| crystal | system | theory | remark | result |
|---|---|---|---|---|
| reaction CoH(tmeda)Cl* → Co(tmeda)Cl* + H* on Co(0001) | tmeda: tetramethylethylenediamine | optB88-vdW//rev-vdW-DF2 | the same calculation in rev-vdW-DF2 missed its lab check; only an estimate, as no saddle converged | activation barrier from the adsorbed reactant 0.42 eV |
| the reaction Si2H6* → 2 SiH3* on Si-terminated PtSi(011) (axes b < a < c) precovered with 5.1 F per nm² | 1.58 nm² cell | rev-vdW-DF2 | this method missed its lab check on clean surfaces' barriers; it may split as it lands; only an estimate, as no saddle converged | activation barrier from the adsorbed reactant 1.96 eV |
| Rh(CH2CHCH2)(CO)2(ads) → Rh(CH2CHCH)(CO)2(ads) + H(ads) on Rh(111) at a CH2CHCH2 precoverage of 2.0 nm⁻² | surface cell area 1.01 nm² | optB88-vdW//rev-vdW-DF2 | the same calculation in rev-vdW-DF2 missed its lab check on clean surfaces' barriers | activation barrier from the adsorbed reactant 0.97 eV; energy of the transition state relative to the gas-phase reactant -2.27 eV; energy of the transition state less that on the clean surface, both relative to the gas 0.09 eV |
| surface reaction SiBr2I(a) → SiBr2(a) + I(a) on the Si termination of HfSi(210) (unit cell axes b < c < a) | - | RPBE//rev-vdW-DF2 | - | activation barrier from the adsorbed reactant 0.05 eV |
| reaction Ru(Me-amd)2(CO)2* → Ru(Me-amd)2(CO)* + CO* on Ru(10-15) precovered with 11.8 H per nm² | 1.69 nm² cell, Me-amd: N,N'-dimethylacetamidinate | optB88-vdW//rev-vdW-DF2 | the same calculation in rev-vdW-DF2 missed its lab check on clean surfaces' barriers; an adsorbed state may be short-lived; DFT didn't follow the whole path | activation barrier from the adsorbed reactant 0.45 eV |
| the reaction Al(CH3CH(CH2)CH3)(N(CH3)2)* → Al(N(CH3)2)* + CH3CH(CH2)CH3* on Al-terminated D023-ZrAl3(110) | - | r²SCAN+rVV10//rev-vdW-DF2 | the same calculation in rev-vdW-DF2 missed its lab check | activation barrier from the adsorbed reactant 0.84 eV |
| dissociation step Ir(CH2CHCH2)(CO)3(ad) → Ir(CO)3(ad) + CH2CHCH2(ad) on Ir(111) precovered with 3.1 × 10¹⁴ CH2CHCH2/cm² | surface cell area 1.61 nm² | RPBE//rev-vdW-DF2 | a bond is so stretched that an adsorbate may be little more than its pieces; a ligand is bound by another atom than usual; the barrier may be far too high, as the path may not begin at the reactant's lowest pose; the reactant is unbound in this method, so this means little | activation barrier from the adsorbed reactant 0.69 eV |
| reaction Mo((CH3)3CN)2(NH3)* → Mo((CH3)3CNH)((CH3)3CN)(NH2)* on Mo/N-terminated β-Mo2N(001) | - | RPBE//rev-vdW-DF2 | the program warned about an electronic state | activation barrier from the adsorbed reactant 1.03 eV |
| the reaction HI* → H* + I* on Mo(110) precovered with 2.7 CH2CHCH2 per nm² | 1.12 nm² cell | RPBE//rev-vdW-DF2 | - | activation barrier from the adsorbed reactant 0.32 eV; reverse activation barrier from the separately adsorbed products 2.74 eV |
| CH3CHCHC(CH3)O* → CH3CCHC(CH3)O* + H* step on the (101) face of Al/Cu-terminated θ-CuAl2 | - | r²SCAN+rVV10//rev-vdW-DF2 | the same calculation in rev-vdW-DF2 missed its lab check | activation barrier from the adsorbed reactant 1.28 eV; energy of the transition state relative to the gas-phase reactant -0.88 eV |
| transfer of one hydrogen atom from AlH(CH3)2* to the surface, leaving Al(CH3)2*, on NiAl(110) (Al/Ni-terminated, 3.2 preadsorbed CH2CHCH2/nm²) | surface cell area 0.94 nm² | RPBE//rev-vdW-DF2 | - | activation barrier from the adsorbed reactant 0.26 eV; energy of the transition state relative to the gas-phase reactant -0.19 eV; energy of the transition state less that on the clean surface, both relative to the gas 0.82 eV |
| loss of one H atom from adsorbed CH3CH(CH2)OH to the Pt(111) surface, leaving CH3C(CH2)OH* and H* | - | optB88-vdW//rev-vdW-DF2 | the same calculation in rev-vdW-DF2 missed its lab check | activation barrier from the adsorbed reactant 0.37 eV |